Calculated properties

[r2SCAN] tetragonal KLiMgSe2 (No. 119): electron band mass = 0.26 m_0
[MN12-SX] Ba3GeS4O (R3m): theoretical bandgap = 3.2 eV; vs measured: Ba3GeS4O (orthorhombic): band gap 3.63 eV